First-principles data

compound & symmetry & system & method & remark & vacancy trapping energy of interstitial nitrogen neglecting zero-point energy (positive when trapping is favorable) [eV] & E$_b$(N–vacancy) for interstitial N (positive = bound, incl. r²SCAN ZPE) [eV] \\
\hline
TiSi2 & Cmcm & N trapped at a vacancy of Ti, N next to 3 Si and 1 Ti & RPBE on rescaled r2SCAN geometries & not checked against measurements & 0.96 & 0.95 \\